Formula  Symmetry  Functional  Result
orthorhombic RbAgPaSe$_3$  Cmcm  r²SCAN+rVV10  average atomic basin volume of rubidium from Bader analysis 27.7 Å^3; average atomic basin volume of silver from Bader analysis 20.8 Å^3; average atomic basin volume of protactinium from Bader analysis 21.3 Å^3; average atomic basin volume of selenium from Bader analysis 34.3 Å^3
rhombohedral Rb$_2$Mg$_3$NpF$_{12}$  R$\bar{3}$m  r²SCAN shifted to the HSE06 gap  n$_{⊥c}$ (λ = 589 nm) 1.47; n (E ∥ c, λ = 589 nm) 1.45
rhombohedral HfW$_2$Fe$_9$  R$\bar{3}$m  DFT-r2SCAN  average atomic basin volume of hafnium from Bader analysis 13.8 Å^3; average atomic basin volume of tungsten from Bader analysis 17.0 Å^3; average atomic basin volume of iron from Bader analysis 12.2 Å^3
tetragonal Mg$_{12}$In$_3$Bi  P4/mmm  DFT-r2SCAN  shortest Mg–In distance 3.13 Å; shortest Mg–Mg bond length 3.13 Å; shortest Mg–Bi distance 3.16 Å
Y2TiAl3  R-3m  DFT-r2SCAN  shear modulus μ 63.2 GPa; Young's modulus of elasticity 151 GPa; Poisson's ratio 0.19; density ρ 4.05 g/cm^3; inverse volume compressibility 82.0 GPa; universal elastic anisotropy index 0.03
rhombohedral Sr$_3$Cu$_2$Ga$_7$  R$\bar{3}$m  DFT-r2SCAN  free-carrier plasma energy without interband screening 5.19 eV; minimum principal-axis bare plasma energy ħω_p,min 4.47 eV; lowest plasmon energy ħω_pl 12.76 eV; Q$_{LSP}$ (−ε′/ε″) at 633 nm 0.61; solar absorptance α$_s$ (opaque) 31 %; visible transmittance T$_{vis}$ at a film thickness of 10 nm 24 %
monoclinic KAgBeF$_5$  C2/c  DFT-r2SCAN  atomic volume 14 Å^3/atom
LaCoZn2  Cmcm  DFT-r2SCAN  number of electrons in occupied 5d states per La atom 2.8; mean energy of the filled lanthanum 5d states measured from the Fermi level -2.30 eV; number of electrons in occupied 4f states per La atom 0.3; mean energy of the filled lanthanum 4f states measured from the Fermi level -1.31 eV; number of electrons in occupied 3d states per Co atom 8.0; mean energy of the filled cobalt 3d states measured from the Fermi level -1.78 eV
ZrNb2Mn3  P4/mmm  DFT-r2SCAN  spectral extent of optical hyperbolicity 0.00 eV; mean imaginary part of the interband dielectric function from 800 to 2500 nm 39
AgPdBrF2  Cmcm  DFT-r2SCAN  calculated bandgap 0.0 eV
orthorhombic Ca$_2$NiCu  Amm2  DFT-r2SCAN  interband imaginary permittivity ε″ at 3 eV 8.6; interband imaginary permittivity ε″ at 5 eV 3.0
cubic PdGaAl  F$\bar{4}$3m  DFT-r2SCAN  number of electrons in occupied 3p states per Al atom 1.9; mean energy of the filled aluminum 3p states measured from the Fermi level -3.66 eV
SrPd2Pt3  P6/mmm  DFT-r2SCAN  shortest Pd–Pt distance 2.69 Å; shortest Sr–Pd distance 3.12 Å
SrLaZn2Si2  P-3m1  DFT-r2SCAN  atomic volume 23 Å^3/atom
Ba2AuP  R3m  DFT-HSE06  calculated direct gap E$_g$^dir 1.32 eV; bandgap calculated with spin–orbit coupling (SOC) 1.18 eV; calculated lowest direct bandgap including spin-orbit interaction 1.27 eV
monoclinic RbMgPuTe$_3$  P2$_1$/m  r²SCAN+rVV10  conduction-band effective mass 9.40 m₀
monoclinic La$_4$PdC  C2/c  DFT-r2SCAN  D(E$_F$) 0.87 per eV per atom
monoclinic Ta$_2$NiSe$_4$S$_2$  C2/m  r²SCAN+rVV10  mean atoms-in-molecules (AIM) charge on Ni 0.41 e; mean atoms-in-molecules (AIM) charge on Ta 1.89 e; mean atoms-in-molecules (AIM) charge on Se -0.65 e; mean atoms-in-molecules (AIM) charge on S -0.80 e
rhombohedral Ra$_4$LuMn$_3$O$_{12}$  R$\bar{3}$m  r²SCAN+U  principal component of the electric field gradient at the lutetium site 5.06 ×10²¹ V/m²; asymmetry parameter of the electric field gradient at Lu 0.00; magnitude of the Lu quadrupole coupling constant 427 MHz; highest nuclear quadrupole resonance frequency of lutetium 91.6 MHz
orthorhombic Rb$_4$Cu$_2$BiAs  Amm2  r²SCAN+rVV10  average atomic basin volume of rubidium from Bader analysis 30.7 Å^3; average atomic basin volume of copper from Bader analysis 25.8 Å^3; average atomic basin volume of bismuth from Bader analysis 53.6 Å^3; average atomic basin volume of arsenic from Bader analysis 40.4 Å^3
hexagonal SrYPt$_2$As$_2$  P6$_3$/mmc  DFT-r2SCAN  number of electrons in occupied 4d states per Y atom 1.9; mean energy of the filled yttrium 4d states measured from the Fermi level -3.02 eV; number of electrons in occupied 5d states per Pt atom 9.1; mean energy of the filled platinum 5d states measured from the Fermi level -3.32 eV; number of electrons in occupied 4s states per As atom 1.6; mean energy of the filled arsenic 4s states measured from the Fermi level -11.50 eV
orthorhombic CaPdGe$_2$  Immm  DFT-r2SCAN  C$_{abs}$/V of a small sphere in water (400–700 nm) 19 μm²/μm³; C$_{abs}$/V of a small sphere in water (700–1350 nm) 6.0 μm²/μm³
pyrite-type plumbic oxide  -  DFT-r2SCAN  interband imaginary permittivity ε″ at 0.5 eV 5.5; interband imaginary permittivity ε″ at 0.75 eV 5.9; interband imaginary permittivity ε″ at 1 eV 4.3; interband imaginary permittivity ε″ at 1.25 eV 4.1; interband imaginary permittivity ε″ at 1.5 eV 2.9; interband imaginary permittivity ε″ at 2 eV 2.7
monoclinic CaCrP$_4$O$_{12}$  C2/c  r²SCAN+U  effective density of states for holes at T = 300 K 3.7e+20 per cm³; energy separation to the next valence band of the same spin 0.00 eV